First-principles data

ωB97X-D3(BJ) gives gaseous TeCl(NHtBu)⁻ (doublet, anion of: (tert-butylamido)chlorotellurium) a tellurium–chlorine distance of 2.799 Å, a tellurium–nitrogen distance of 2.077 Å and a Cl–Te–N valence angle of 160 °.